LDA run on C1 In2 K1 P1 [P4mm] (remark: doubtful: it relaxed to a cell whose proportions differ from the given one's by over 8%) finished: average volume per atom = 24.1 Å³/atom
PBE+U run on Ag1 Mn1 O4 V1 [Pnma] finished: heat of formation = -1.89 eV atom⁻¹
MACE-MPA-0 (machine-learned potential) run on As1 Ga2 Sb1 [P-4m2], (100) plane strained biaxially by +3%, remaining dimensions unchanged finished: total energy per atom referenced to zero strain = 17.91 meV/atom, average in-plane stress (tensile positive) = 3.347 GPa
r2SCAN run on fluorite-type CoSi2 [Fm-3m], at 3 GPa (remark: without LO-TO splitting) finished: highest Γ-point phonon frequency = 358 cm-1
LDA run on ZrTiN2O [Cc], -1% biaxial strain in the (001) plane finished: calculated minimum direct band gap = 1.799 eV
PBEsol run on Ce3 O8 Zr1 [C2/c], under biaxial strain of +2.4% in the (010) plane finished: calculated electronic band gap = 1.83 eV
PET-OMat-S (machine-learned potential) run on Hg1 Na2 O2 [I4/mmm], strained +3.6% in shear between [100] and [001] finished: lowest zone-center optical phonon frequency (negative if imaginary) = 113.5 cm-1
PBEsol run on Ge1 Mg1 O3 [C2/m] finished: m_e* = 0.34 m_e
HSE06 run on Br1 Mg2 P1, atomically thin sheet finished: calculated minimum direct band gap = 1.525 eV
r2SCANh run on cubic BaTiO3 [Pm-3m], under biaxial strain of +0.8% in the (001) plane finished: calculated minimum direct band gap = 3.020 eV [expt.: unstrained BaTiO3 (Pm-3m): band gap = 3.41 eV (thermal gap from high-temperature equilibrium conductivity (above 600 C), conductivity minimum vs PO2)]
HSE06@PBE run on SnSi3 [Imm2] finished: calculated electronic band gap = 0.67 eV
r2SCAN run on Ni1 Pt1 Si1 [F-43m], at 10 GPa finished: mean density of states in a window of roughly ±0.2 eV centred on E_F = 0.546 states/eV per atom, average Fermi velocity = 7.364 10⁵ m/s
PET-OMat-S (machine-learned potential) run on Al1 As6 Ga5 [Cm] finished: elastic-constant Debye temperature T_D = 324.3 K
PBEsol run on Be3 In1 [P-6m2] finished: mean density of states in a window of roughly ±0.2 eV centred on E_F = 0.310 states/eV per atom
PBE run on V2IrIn3 [P63/mmc] finished: heat of formation = 0.34 eV atom⁻¹
SevenNet-0 (machine-learned potential) run on K1 O1 S1 V1 [Pmm2] (remark: doubtful: it relaxed to a cell whose proportions differ from the given one's by over 8%) finished: shear modulus (VRH average) = 16.24 GPa, polycrystalline Young's modulus (Hill) = 42.98 GPa, VRH Poisson's ratio = 0.323, longitudinal sound velocity v_l (polycrystalline) = 4.889 km/s, polycrystalline transverse sound velocity = 2.499 km/s, elastic-constant Debye temperature T_D = 297.3 K
PBE run on Fe8 Mo1 W3 [P3m1], under biaxial strain of +1% in the (10-10) plane (remark: doubtful) finished: average volume per atom = 12.4 Å³/atom
PET-MAD-S 1.6+D3(BJ) (machine-learned potential) run on Bi3 Ca2 Mg4 P1 [Cm] finished: average volume per atom = 27.3 Å³/atom
GFN1-xTB (tight binding) run on Ge3 Si2 Sn1 [I-4m2], under biaxial strain of +3% in the (001) plane finished: total energy per atom referenced to zero strain = 12.64 meV/atom, average in-plane stress (tensile positive) = 2.678 GPa
LDA run on La2 O6 Pb1 Ti1 [R-3] finished: orientationally averaged effective hole mass (harmonic average) = 0.815 m_e
r2SCAN run on B8 Ca1 Mg1 [Pmn21] (remark: doubtful: it includes the strain energy of another functional's geometry) finished: heat of formation = -0.25 eV atom⁻¹
PBE run on Al1 Ga1 P2 [P-4m2], under biaxial strain of -0.5% in the (001) plane finished: m_e* = 0.49 m_e
PBE run on Mg2 O6 Ti1 Zr1 [Amm2] (remark: doubtful) finished: orientationally averaged effective hole mass (harmonic average) = 1.610 m_e
PBEsol run on zinc blende MnN [F-43m], under biaxial strain of +2% in the (110) plane finished: average volume per atom = 9.3 Å³/atom